DFT results

According to HSE, the neutral In vacancy (site 2 of 2) in AlIn3As4 in Amm2 (32-atom supercell, referenced to the pure elements) (remark: doubtful: it includes the strain energy of another functional's geometry) has a formation energy of 4.29 eV.